DFT results

VCr5 (Cmmm), (010) surface, 18.0 Å film by r²SCAN+rVV10 => work function φ 4.97 eV